Al2Ga2Se3S (P3m1, #156), at p = 2 GPa by rev-vdW-DF2 => cell volume per atom 22.9 Å³/atom
HgPb2S3 (Immm, #71) by DFT-LDA => cell volume per atom 23.0 Å³/atom
ZrK2Cl4Br2 (I4/m, #87) by SevenNet-0 (machine-learned potential) => cell volume per atom 32.5 Å³/atom
SnNi4Sb (P4mm, #99) by SevenNet-l3i5 (machine-learned potential) => cell volume per atom 14.6 Å³/atom